First-principles data

Calculations on Nb diffusion along the coincidence interface of Ir(111) with Ti-terminated TiN(111) (matched at 16:13 surface cells, rotated by 13.9°, TiN strained by 0.8% and 0.8%) with r²SCAN (remark: this method missed its lab check; an idealized interface) yield a ΔE_sub of Nb relative to the most stable Nb state there of 0.00 eV.
Calculations on Nb diffusion along the coincidence interface of Ru(0001) with Ti-terminated TiN(111) (matched at 16:13 surface cells, rotated by 13.9°, TiN strained by 0.3% and 0.3%) with GGA-PBEsol (remark: the same calculation in r2SCAN missed its lab check; an idealized interface) yield a ΔE_sub of Nb relative to the most stable Nb state there of 0.00 eV and a relative energy of the substitutional Nb–vacancy pair on Ru sites, referenced to the most stable Nb state there of 1.71 eV.